Simulation summary

DFT (PBE) gives N(O) (6-fold site) in A-La₂O₃ (doped at 1 in 18, biaxially strained by +1% in the (0001) plane) (remark: doubtful) a total spin moment ms of the cell of 1 μB.

DFT (PBEsol) gives Nᵢ⁰ in ordered In₀.₅Ga₀.₅N (No. 115) (32 atoms per supercell) a total spin moment ms of the cell of 1.031 μB and a largest single-site spin moment (m_max) of 0.282 μB.